At the r²SCAN+rVV10 level, monoclinic RbFeSe₂ (C2/c, no. 15) shows a √⟨u²⟩ per Cartesian component for Rb at 298 K of 0.158 angstrom, a √⟨u²⟩ per Cartesian component for Fe at 298 K of 0.124 angstrom and a √⟨u²⟩ per Cartesian component for Se at 298 K of 0.140 angstrom.
At the r2SCAN level, cubic ordered Ga₀.₈₇₅Al₀.₁₂₅As (F-43m, no. 216) shows a √⟨u²⟩ per Cartesian component for Ga at 298 K of 0.092 angstrom, a √⟨u²⟩ per Cartesian component for Al at 298 K of 0.090 angstrom and a √⟨u²⟩ per Cartesian component for As at 298 K of 0.085 angstrom.
According to r2SCAN, rhombohedral Sc₆MoO₁₂ (R-3, no. 148) has a √⟨u²⟩ per Cartesian component for Sc at 298 K of 0.072 angstrom, a √⟨u²⟩ per Cartesian component for Mo at 298 K of 0.058 angstrom and a √⟨u²⟩ per Cartesian component for O at 298 K of 0.080 angstrom.
According to r²SCAN+rVV10, monoclinic AuIn₅Te₈ (C2, no. 5) has a √⟨u²⟩ per Cartesian component for Au at 298 K of 0.191 angstrom, a √⟨u²⟩ per Cartesian component for In at 298 K of 0.135 angstrom and a √⟨u²⟩ per Cartesian component for Te at 298 K of 0.132 angstrom.